First-principles data

r²SCAN+rVV10 run on H-covered InN(0001), reaction H* → H(g) (desorption of a radical) at a surface In atom, H on three top atoms in four, 1.30 nm² cell finished: length of the In-H bond before it breaks = 1.73 Å